First-principles data

1. Nb2BaO6 (space group C2/m), neutral Vac_Nb center, 27-atom simulation cell: r²SCAN total magnetization of the cell 3 μ_B, largest atomic spin magnetic moment 0.667 μ_B
2. Al2MgO4 (space group I4_1/amd), Pt_Al center, on 1 of 8 sublattice sites: N12 total magnetization of the cell 1 μ_B, largest atomic spin magnetic moment 0.553 μ_B
3. CrScNa2Se4 (space group P2/m), S_Se center (next to 1 Cr, 3 Na and 2 Sc), on 1 of 16 sublattice sites: PBEsol total magnetization of the cell 12 μ_B, largest atomic spin magnetic moment 2.919 μ_B
4. AlWO4 (space group C2/m), Ge_Al center, on 1 of 6 sublattice sites: r²SCAN+rVV10 total magnetization of the cell 1 μ_B, largest atomic spin magnetic moment 0.209 μ_B
5. LaNbO4 (space group I41/a), Ga substituting for Nb, 1 in 8: r²SCAN total magnetization of the cell 2 μ_B, largest atomic spin magnetic moment 0.362 μ_B
6. tetradymite-type Sb2SeTe2, W_Sb center, on 1 of 14 sublattice sites: r²SCAN+rVV10 total magnetization of the cell 3 μ_B, largest atomic spin magnetic moment 1.854 μ_B
7. AlGa6As7 (space group R3), neutral Vac_As center (site 3 of 3), 42-atom simulation cell: WC (remark: doubtful) total magnetization of the cell 0.003 μ_B, largest atomic spin magnetic moment 0.000 μ_B
8. hexagonal Gd2O3 (space group P-3m1), Bi substituting for Gd, 1 in 12: r²SCAN total magnetization of the cell 77 μ_B, largest atomic spin magnetic moment 6.751 μ_B
9. HgCdMg2Se4 (space group I-42m), Au_Hg center, on 1 of 4 sublattice sites: BLYP+D3 (remark: doubtful) total magnetization of the cell 0.333 μ_B, largest atomic spin magnetic moment 0.090 μ_B
10. PdK2O2 (space group Cmc2_1), neutral Li_i center, 30-atom simulation cell: PBEsol (remark: doubtful) total magnetization of the cell 0.216 μ_B, largest atomic spin magnetic moment 0.288 μ_B
11. In7GaAs5Sb3 (space group R3m), neutral As interstitial, 48-atom cell: PBE0 (remark: doubtful) total magnetization of the cell 0.500 μ_B, largest atomic spin magnetic moment 0.176 μ_B
12. RhRu3 (space group P-6m2), Co_Rh center (site 2 of 2), doped with 16.7% cobalt: r²SCAN (remark: doubtful) total magnetization of the cell 1.79 μ_B